Simulation summary

| Crystal | Symmetry | Functional | Density [g/cm³] | Energy above competing phases [meV/atom] | Cohesive energy [eV/atom] | States at Fermi level [per eV per atom] |
|---|---|---|---|---|---|---|
| Ca2N9Sc8 | R-3m | r2SCAN | 3.85 | 41 | 6.11 | 0.03 |